crystal  symmetry  system  theory  remark  complex binding energy for Fermi level at the host's own trapped hole's level (positive means attraction) [eV]
monoclinic hafnium dioxide  P2_1/c  Ti_Hf–Sc_Hf pair  HSE06  the host may rearrange around Sc_Hf(+1)  0.03